DFT results

- Zn$_{2}$SSe in P3m1, #156, -1.5% equibiaxial strain in (0001): PBE+D3(BJ) volume 20.5 Å³/atom
- CaAlSiH in P3m1, #156, -3% equibiaxial strain in (0001): PBEsol bulk modulus 68 GPa